Calculated properties

AlSnSbO6 in P312
functional: hybrid DFT (HSE06)
calculated min. direct gap: 3.66 eV
density ρ: 6.33 g cm⁻³